Simulation summary

Calculations on Sr3Ir4Ge4 [I-43m] with DFT-r2SCAN (remark: metallic, and in good metals electrons carry most of the heat) yield a bulk modulus divided by modulus of rigidity of 2.47, a longitudinal sound velocity vL of 4.42 km/s, a speed of sound (transverse waves) of 2.27 km/s, an average elastic wave velocity vm of 2.54 km/s, a T_Debye of 275 K and a κL,min of 0.66 W/mK.
With r2SCAN+rVV10, we obtain for K3PmBi2Se6 [C2/m] an average Bader volume per K atom of 21.4 Å³, an average Bader volume per Pm atom of 19.6 Å³, an average Bader volume per Bi atom of 23.8 Å³ and an average Bader volume per Se atom of 38.1 Å³.
Calculations on CuMg30NbO32 [P4/mmm] with DFT-r2SCAN yield an energy above the ground-state hull of 87 meV/atom, a crystal binding energy relative to isolated atoms of 5.22 eV atom⁻¹ and a ρ of 3.84 g/cm^3.
Calculations on Ta2O3(SO3)2 [P21/c] with DFT-r2SCAN yield an average volume per atom of 14 Å³ per atom.
With DFT-r2SCAN, we obtain for Rb2ReF6 [P-3m1] an average Bader volume per Rb atom of 24.1 Å³, an average Bader volume per Re atom of 11.6 Å³ and an average Bader volume per F atom of 14.8 Å³.
With DFT-r2SCAN, we obtain for Ir2(SO4)3 (iridium(III) sulfate) [R-3] a single-crystal elastic constant C11 of 120 GPa, a single-crystal elastic constant C12 of 48.3 GPa, a single-crystal elastic constant C13 of 64.4 GPa, a single-crystal elastic constant C33 of 113 GPa, a single-crystal elastic constant C44 of 63.3 GPa and a single-crystal elastic constant C14 of -10.3 GPa.
Calculations on CsFeF3 [C2/c] with r2SCAN+U yield a net spin moment of 0.3 Bohr magnetons per atom. Experiment gives CsFeF3 (6H hexagonal perovskite, P63/mmc) a saturation moment per atom of 0.262 μB (4.2 K).
Calculations on Zr5Sb3P [P63/mcm] with DFT-r2SCAN yield a width of the hyperbolic region of 0.00 eV and an interband ε2 averaged over 800–2500 nm of 38.
Calculations on Ba2Pd2Au [C2/m] with DFT-r2SCAN yield an interband ε2 at 3 eV of 9.9 and an interband ε2 at 5 eV of 4.3.
Calculations on TlZr2TaO8 [Cmmm] with r2SCAN shifted to the HSE06 gap yield a n (E ∥ a, λ = 589 nm) of 2.19, a refractive index nb at 589 nm of 2.17 and an index of refraction along c at a wavelength of 589 nm of 2.30.
With DFT-r2SCAN, we obtain for Ba3Pd3Ge [Cmcm] an unscreened plasma energy of the conduction electrons of 2.23 eV, a lowest principal unscreened plasma frequency of 1.50 eV, a lowest volume plasmon energy Ep of 9.40 eV, a quasi-static Q_LSPR (−ε1/ε2) at 633 nm of 0.00, a percentage of solar radiation absorbed by an opaque slab of 48 % and a T_vis of a 10 nm film of 38 %.
With r2SCAN shifted to the HSE06 gap, we obtain for ScSnF5 [Immm] a n (E ∥ a, λ = 589 nm) of 1.64, a refractive index nb at 589 nm of 1.65 and an index of refraction along c at a wavelength of 589 nm of 1.66.
Calculations on Cs3PaNp2Se6 [C2/m] with r2SCAN+rVV10 yield a 5f-projected electron count per Np site in the occupied bands of 4.1, an occupied Np 5f band center relative to the Fermi level of -1.74 eV, a 4p-projected electron count per Se site in the occupied bands of 4.7 and an occupied Se 4p band center relative to the Fermi level of -3.87 eV.
Calculations on the 99Ru nuclear gamma resonance (NGR) spectrum of La2NiRuO6 [R-3] with DFT-r2SCAN yield a δIS (Ru, rel. to Ru metal) of -0.25 mm/s, an eQV_zz(Ru) of -1.34 mm/s, a ruthenium electric field gradient (Vzz) of -17.4 ×10²¹ V/m² and a ruthenium electric field gradient (EFG) asymmetry parameter of 0.01.
With r2SCAN + spin-orbit coupling, we obtain for ClO2 [Pbca] a r2SCAN gap with SOC of 0.97 eV.
With DFT-r2SCAN, we obtain for VW2Mo [F-43m] (remark: metallic, and in good metals electrons carry most of the heat) an electronic contribution to the thermal conductivity at 300 K (Wiedemann–Franz law) of 170 W/mK, a bulk modulus divided by modulus of rigidity of 2.31, a longitudinal sound velocity vL of 5.59 km/s, a speed of sound (transverse waves) of 2.93 km/s, an average elastic wave velocity vm of 3.27 km/s, a T_Debye of 394 K and a κL,min of 1.0 W/mK.
With DFT-r2SCAN, we obtain for the 189Os nuclear gamma resonance (NGR) spectrum of NdOsO4 [Pna21] a site-averaged isomer shift δIS referenced to a ¹⁸⁹Ir source of 0.02 mm/s.
Calculations on KIrP [P4/nmm] with r2SCAN+rVV10 yield a resistivity–mean free path product along the worst axis of 251 ×10⁻¹⁶ Ω m².
With DFT-r2SCAN, we obtain for MgZnGa3 [P21/m] a Fermi-level DOS projected onto Zn 3d orbitals (per eV per Zn atom) of 0.012, a Fermi-level DOS projected onto Ga 4s orbitals (per eV per Ga atom) of 0.10 and a Fermi-level DOS projected onto Ga 4p orbitals (per eV per Ga atom) of 0.35.
With DFT-r2SCAN, we obtain for Tl2CeOs3O12 [R-3m] an Os–O nearest-neighbor distance of 1.88 Å, a Ce–O nearest-neighbor distance of 2.25 Å and a Tl–O nearest-neighbor distance of 2.70 Å.
With DFT-r2SCAN, we obtain for Ca2Rh5GaB2 [P4/mbm] a real permittivity ε′ at 633 nm of 2.8 and an imaginary permittivity ε″ at 633 nm of 16.
With DFT-r2SCAN, we obtain for La2Ni4IrGe3 [P-4m2] a net spin moment of 0.1 Bohr magnetons per atom.
Calculations on Ag3SbI2Cl6 [C2/m] with r2SCAN+rVV10 yield a Sb–Cl nearest-neighbor distance of 2.43 Å and an Ag–I nearest-neighbor distance of 2.79 Å.
With r2SCAN+rVV10, we obtain for KCuTe [P63/mmc] a potassium electric field gradient (Vzz) of -0.96 ×10²¹ V/m², a potassium electric field gradient (EFG) asymmetry parameter of 0.00, a modulus of the potassium nuclear quadrupole coupling e²Qq/h of 1.40 MHz, a max. NQR freq. (K) of 0.700 MHz, a copper electric field gradient (Vzz) of 9.20 ×10²¹ V/m² and a copper electric field gradient (EFG) asymmetry parameter of 0.00.